* LaY2ScO6 (space group R3), +1% uniaxial strain along [11-20]: MACE-MPA-0 (machine-learned potential) energy relative to the unstrained structure 0.788 meV atom⁻¹, σ_uniaxial (tensile > 0) 1.738 GPa
* Cu3Sn (space group P63/mmc), +3% uniaxial strain along [1-100], other dimensions held: r2SCAN meta-GGA near-Fermi-level density of states (DOS, window half-width ≈ 0.2 eV) 0.276 states/eV per atom, σ_uniaxial (tensile > 0) 4.077 GPa